W on Si's site near the interface of Si4O5N2 on Si(001), 1.4 Å into the amorphous Si4O5N2 from interface 2, at a site bonded to 1 N + 3 O / r2SCAN (remark: one site in one model; includes a wider rearrangement of the stack; its rebonding leaves an atom further out short of a bond; the same calculation in HSE06 missed its lab check) / transition level above valence band of Si (0/-1): 0.40 eV
V_N + Cl near the Si3N4/Si(001) interface, 0.1 Å into the Si from interface 1 / r2SCAN (remark: one site in one model; one charge is only metastable; the defect moves or rebonds away from this site; includes a wider rearrangement of the stack; the same calculation in HSE06 missed its lab check) / transition level above valence band of Si (+2/0): -0.14 eV / transition level above valence band of Si (+1/0): -0.21 eV / transition level above valence band of Si (0/-1): 1.72 eV / transition level above valence band of Si (0/-2): 1.45 eV
O vacancy near the interface of HfO2/SiO2 on Si(001) (model 2), 0.6 Å into the amorphous SiO2 from interface 3, the second interface of SiO2 with HfO2, at a site bonded to 1 Hf + 1 Si / TASK (remark: one site in one model; one charge is only metastable; a nearby site is lower; a lower state of another sort isn't counted; the same calculation in HSE06 missed its lab check) / transition level above valence band of Si (+2/+1): -0.24 eV / transition level above valence band of Si (+2/0): -0.23 eV
substitutional Hf_Si near the interface of HfO2 with an Si(001) substrate, 1.3 Å into the Si from interface 2, the lower (001) face of Si against HfO2, at a site bonded to 4 Si / TASK (remark: one site in one model; one charge is only metastable; includes a wider rearrangement of the stack; its depth differs with its charge) / transition level above valence band of Si (+1/0): -0.25 eV
nitrogen vacancy near the Si2N2O/Si(001) interface, 0.4 Å into the amorphous Si2N2O from interface 1, at a site bonded to 3 Si / HSE06 (remark: one site in one model; a metastable level; this method missed its lab check) / transition level above valence band of Si (0/-1): 0.99 eV / transition level below conduction band of Si (0/-1): 0.14 eV / transition level above valence band of amorphous Si2N2O (0/-1): 2.51 eV / transition level below conduction band of amorphous Si2N2O (0/-1): 2.50 eV
interstitial O near the interfaces of Hf0.5Zr0.5O2 over SiO2 on Si(001), 0.9 Å into the amorphous SiO2 from interface 1, the upper (001) face of Si against SiO2, bonded to 2 Si at charge +1, bonded to 2 Si at charge -2 / HISS (remark: one site in one model; one charge is only metastable; its rebonding leaves an atom further out short of a bond; the defect moves or rebonds away from this site; not converged with the cell's size; its depth differs with its charge; the same calculation in HSE06 missed its lab check) / transition level above valence band of Si (+1/-2): -0.05 eV / transition level above valence band of Si (-1/-2): -1.30 eV
an O vacancy with added 2 Cl near the interface of SiO2 on Si(001) (model 2), 0.8 Å into the Si from interface 1 / HSE06 (remark: one site in one model; a metastable level; this method missed its lab check) / transition level above valence band of Si (+2/+1): 0.14 eV
O vacancy near the interface of ZrO2/SiO2 on the Si(001) substrate, 0.8 Å into the amorphous SiO2 from interface 3, the second interface of SiO2 with ZrO2, at a site bonded to 1 Si + 2 Zr / r2SCAN (remark: one site in one model; a metastable level in HSE06; a nearby site is lower; a lower state of another sort isn't counted; the same calculation in HSE06 missed its lab check) / transition level above valence band of Si (+1/0): 0.01 eV
O_i in the interfacial region of Al2O3 on Si(001), 1.9 Å into the Si from interface 2, the lower (001) face of Si against Al2O3, bonded to 2 Si at charge 0, bonded to 2 Si at charge -2 / TASK (remark: one site in one model; a metastable level in HSE06; its rebonding leaves an atom further out short of a bond; its depth differs with its charge; the same calculation in HSE06 missed its lab check) / transition level above valence band of Si (0/-1): 0.72 eV